ordered Sn$_{0.125}$Ge$_{0.875}$ (space group P$\bar{4}$3m, No. 215) was studied in r²SCAN+rVV10, where its formation energy per atom equals 0.03 eV per atom.
dellaite (Ca$_{6}$Si$_{3}$O$_{11}$(OH)$_{2}$) was studied in r2SCAN meta-GGA, where its hydrogenic donor ionization energy E$_{D}$ equals 129.82 meV, its a$_{B}$* of a hydrogen-like donor equals 6.1 Å and its static permittivity ε$_{s}$ in the screened Coulomb potential of a point charge equals 9.6.
KCuPtS$_{3}$ (space group P6$_{3}$/mcm, No. 193) was studied in r2SCAN meta-GGA, where its volume per atom equals 21.1 Å³ per atom.
Within r²SCAN+U, ordered Ba$_{1.75}$Sr$_{0.25}$MnO$_{3}$ (space group Pm, No. 6) is found to have a ρ of 5.80 g/cc.